DFT results

gaseous PtBr(CO)⁻, singlet, anion of: bromo(carbonyl)platinum
functional: ωB97X-D3(BJ)
interatomic distance d(Pt-Br): 2.440 angstrom
interatomic distance d(Pt-C): 1.789 angstrom
∠Br–Pt–C: 180 deg